DFT results

1. Zr6CO2 [P-31m]: anisotropic Eliashberg theory in r²SCAN superconducting temperature by anisotropic Eliashberg theory in r2SCAN, with any correction for spin-orbit coupling 13.5 K
2. As2La3Se [Immm]: anisotropic Eliashberg theory in r²SCAN superconducting temperature by anisotropic Eliashberg theory in r2SCAN, with any correction for spin-orbit coupling 0.0 K
3. In4As3S [I-42m]: anisotropic Eliashberg theory in r²SCAN superconducting temperature by anisotropic Eliashberg theory in r2SCAN, with any correction for spin-orbit coupling 0.4 K
4. BaAgGa6 [P4/mmm]: anisotropic Eliashberg theory in r²SCAN superconducting temperature by anisotropic Eliashberg theory in r2SCAN, with any correction for spin-orbit coupling 1.4 K
5. Ba2Zn [I4/mmm]: anisotropic Eliashberg theory in r²SCAN superconducting temperature by anisotropic Eliashberg theory in r2SCAN, with any correction for spin-orbit coupling 0.8 K
6. Ca3LiNi [P2_1/m]: anisotropic Eliashberg theory in r²SCAN superconducting temperature by anisotropic Eliashberg theory in r2SCAN, with any correction for spin-orbit coupling 0.0 K
7. Zr4BN3 [Pm-3m]: anisotropic Eliashberg theory in r²SCAN superconducting temperature by anisotropic Eliashberg theory in r2SCAN, with any correction for spin-orbit coupling 5.6 K
8. OTi3Zn [Cmcm]: anisotropic Eliashberg theory in r²SCAN superconducting temperature by anisotropic Eliashberg theory in r2SCAN, with any correction for spin-orbit coupling 0.6 K
9. Ge4ScTi [Amm2]: anisotropic Eliashberg theory in r²SCAN superconducting temperature by anisotropic Eliashberg theory in r2SCAN, with any correction for spin-orbit coupling 0.0 K
10. N3ScTi2 [P-3m1], spin-orbit: if heavy: anisotropic Eliashberg theory in r²SCAN superconducting temperature by anisotropic Eliashberg theory in r2SCAN, with any correction for spin-orbit coupling 5.1 K
11. Ga3Nd2Zn2 [Cmcm]: anisotropic Eliashberg theory in r²SCAN superconducting temperature by anisotropic Eliashberg theory in r2SCAN, with any correction for spin-orbit coupling 0.1 K
12. Mg2NSc6 [Fm-3m]: anisotropic Eliashberg theory in r²SCAN superconducting temperature by anisotropic Eliashberg theory in r2SCAN, with any correction for spin-orbit coupling 0.0 K
13. CuGeZr4 [I422]: anisotropic Eliashberg theory in r²SCAN superconducting temperature by anisotropic Eliashberg theory in r2SCAN, with any correction for spin-orbit coupling 7.2 K
14. rock-salt ZrN [Fm-3m]: anisotropic Eliashberg theory in r²SCAN superconducting temperature by anisotropic Eliashberg theory in r2SCAN, with any correction for spin-orbit coupling 14.3 K
15. Mo2C [P-31m]: anisotropic Eliashberg theory in r²SCAN superconducting temperature by anisotropic Eliashberg theory in r2SCAN, with any correction for spin-orbit coupling 15.4 K
16. NbRh7 [Fm-3m]: anisotropic Eliashberg theory in r²SCAN superconducting temperature by anisotropic Eliashberg theory in r2SCAN, with any correction for spin-orbit coupling 0.3 K
17. Ga3Ho2Si [Pmm2]: anisotropic Eliashberg theory in r²SCAN superconducting temperature by anisotropic Eliashberg theory in r2SCAN, with any correction for spin-orbit coupling 1.4 K
18. perovskite-type BRh3Sc: anisotropic Eliashberg theory in r²SCAN superconducting temperature by anisotropic Eliashberg theory in r2SCAN, with any correction for spin-orbit coupling 0.0 K
19. D022-Ga3Ti [I4/mmm]: anisotropic Eliashberg theory in r²SCAN superconducting temperature by anisotropic Eliashberg theory in r2SCAN, with any correction for spin-orbit coupling 0.0 K
20. Al2Zn3 [R-3m]: anisotropic Eliashberg theory in r²SCAN superconducting temperature by anisotropic Eliashberg theory in r2SCAN, with any correction for spin-orbit coupling 0.5 K
21. In2S [P-3m1]: anisotropic Eliashberg theory in r²SCAN superconducting temperature by anisotropic Eliashberg theory in r2SCAN, with any correction for spin-orbit coupling 7.1 K
22. CaIn4Rh [Pmma]: anisotropic Eliashberg theory in r²SCAN superconducting temperature by anisotropic Eliashberg theory in r2SCAN, with any correction for spin-orbit coupling 0.0 K
23. cubic niobium carbide: anisotropic Eliashberg theory in r²SCAN superconducting temperature by anisotropic Eliashberg theory in r2SCAN, with any correction for spin-orbit coupling 16.8 K
24. RuSc2Zn3 [R-3m]: anisotropic Eliashberg theory in r²SCAN superconducting temperature by anisotropic Eliashberg theory in r2SCAN, with any correction for spin-orbit coupling 0.5 K